{"formula": "RuAl", "sg": "Pm-3m", "case": "free-standing 0.57 nm diameter [110] nanowire, 8 atoms per repeat, as Al4Ru4", "xc": "r²SCAN", "fractional coordination loss 1 − ⟨Z⟩/Z_bulk of the ideal cut (neighbors within 3.1 Å) [%]": 46, "ratio of undercoordinated to total atoms Nuc/N_tot for the ideal bulk truncation [%]": 100}
{"formula": "Si2W", "sg": "I4/mmm", "case": "free-standing 0.82 nm diameter [110] nanowire, 18 atoms per unit cell, composition W6Si12", "xc": "r²SCAN", "fractional coordination loss 1 − ⟨Z⟩/Z_bulk of the ideal cut (neighbors within 3.13 Å) [%]": 31, "ratio of undercoordinated to total atoms Nuc/N_tot for the ideal bulk truncation [%]": 89}
{"formula": "RhAl", "sg": "Pm-3m", "case": "free-standing 1.46 nm diameter [100] nanowire, 38 atoms per repeat, as Al19Rh19", "xc": "r²SCAN", "fractional coordination loss 1 − ⟨Z⟩/Z_bulk of the ideal cut (neighbors within 3.09 Å) [%]": 17, "ratio of undercoordinated to total atoms Nuc/N_tot for the ideal bulk truncation [%]": 58}
{"formula": "Nb", "sg": "Im-3m", "case": "free-standing 0.45 nm diameter [110] nanowire, 4-atom repeat unit", "xc": "r²SCAN", "fractional coordination loss 1 − ⟨Z⟩/Z_bulk of the ideal cut (neighbors within 3.45 Å) [%]": 64, "ratio of undercoordinated to total atoms Nuc/N_tot for the ideal bulk truncation [%]": 100}
{"formula": "NiSi2", "sg": "Fm-3m", "case": "free-standing 0.81 nm diameter [110] nanowire, 15 atoms per unit cell, composition Ni5Si10", "xc": "r²SCAN", "fractional coordination loss 1 − ⟨Z⟩/Z_bulk of the ideal cut (neighbors within 2.8 Å) [%]": 30, "ratio of undercoordinated to total atoms Nuc/N_tot for the ideal bulk truncation [%]": 80}
{"formula": "Mo", "sg": "Im-3m", "case": "free-standing 1.18 nm diameter [111] nanowire, 19-atom repeat unit", "xc": "r²SCAN", "fractional coordination loss 1 − ⟨Z⟩/Z_bulk of the ideal cut (neighbors within 3.28 Å) [%]": 23, "ratio of undercoordinated to total atoms Nuc/N_tot for the ideal bulk truncation [%]": 63}
{"formula": "AlPt", "sg": "P213", "case": "free-standing 1.2 nm diameter [100] nanowire, 38 atoms per unit cell, composition Al19Pt19", "xc": "r²SCAN", "fractional coordination loss 1 − ⟨Z⟩/Z_bulk of the ideal cut (neighbors within 3.12 Å) [%]": 22, "ratio of undercoordinated to total atoms Nuc/N_tot for the ideal bulk truncation [%]": 63}
{"formula": "Al", "sg": "Fm-3m", "case": "free-standing 0.87 nm diameter [100] nanowire, 15-atom repeat unit", "xc": "r²SCAN", "fractional coordination loss 1 − ⟨Z⟩/Z_bulk of the ideal cut (neighbors within 3.38 Å) [%]": 32, "ratio of undercoordinated to total atoms Nuc/N_tot for the ideal bulk truncation [%]": 80}
{"formula": "NbP", "sg": "I41md", "case": "free-standing 0.49 nm diameter [100] nanowire, 4 atoms per unit cell, composition Nb2P2", "xc": "r²SCAN", "fractional coordination loss 1 − ⟨Z⟩/Z_bulk of the ideal cut (neighbors within 3.06 Å) [%]": 50, "ratio of undercoordinated to total atoms Nuc/N_tot for the ideal bulk truncation [%]": 100}
{"formula": "Al2Cu", "sg": "I4/mcm", "case": "free-standing 0.6 nm diameter [100] nanowire, 12 atoms per unit cell, composition Al8Cu4", "xc": "r²SCAN", "fractional coordination loss 1 − ⟨Z⟩/Z_bulk of the ideal cut (neighbors within 3.06 Å) [%]": 42, "ratio of undercoordinated to total atoms Nuc/N_tot for the ideal bulk truncation [%]": 92}
{"formula": "RhSi", "sg": "P213", "case": "free-standing 0.46 nm diameter [100] nanowire, 6 atoms per unit cell, composition Rh3Si3", "xc": "r²SCAN", "fractional coordination loss 1 − ⟨Z⟩/Z_bulk of the ideal cut (neighbors within 2.98 Å) [%]": 56, "ratio of undercoordinated to total atoms Nuc/N_tot for the ideal bulk truncation [%]": 100}
{"formula": "Ni2Si", "sg": "Pnma", "case": "free-standing 0.48 nm diameter [001] nanowire, 12 atoms per repeat, as Ni8Si4", "xc": "r²SCAN", "fractional coordination loss 1 − ⟨Z⟩/Z_bulk of the ideal cut (neighbors within 2.78 Å) [%]": 47, "ratio of undercoordinated to total atoms Nuc/N_tot for the ideal bulk truncation [%]": 100}
{"formula": "MoP", "sg": "P-6m2", "case": "free-standing 0.48 nm diameter [0001] nanowire, 4 atoms per unit cell, composition Mo2P2", "xc": "r²SCAN", "fractional coordination loss 1 − ⟨Z⟩/Z_bulk of the ideal cut (neighbors within 2.94 Å) [%]": 50, "ratio of undercoordinated to total atoms Nuc/N_tot for the ideal bulk truncation [%]": 100}
{"formula": "Pt", "sg": "Fm-3m", "case": "free-standing 0.98 nm diameter [110] nanowire, 14 atoms per repeat", "xc": "GGA-PBEsol", "fractional coordination loss 1 − ⟨Z⟩/Z_bulk of the ideal cut (neighbors within 3.32 Å) [%]": 25, "ratio of undercoordinated to total atoms Nuc/N_tot for the ideal bulk truncation [%]": 71}
{"formula": "Ta", "sg": "Im-3m", "case": "free-standing 0.75 nm diameter [111] nanowire, 7-atom repeat unit", "xc": "r²SCAN", "fractional coordination loss 1 − ⟨Z⟩/Z_bulk of the ideal cut (neighbors within 3.44 Å) [%]": 37, "ratio of undercoordinated to total atoms Nuc/N_tot for the ideal bulk truncation [%]": 86}